- an α-In2Se3-type monolayer of Al2SeTe2 (Te-Al-Se-Al-Te from the bottom), uniform polarization reversal at fixed lattice: DFT-PBEsol (remark: not checked against measurements; the gap closes away from the polar form, so it's sensitive to the k-mesh) uniform polarization reversal barrier 169.51 meV per 5-atom cell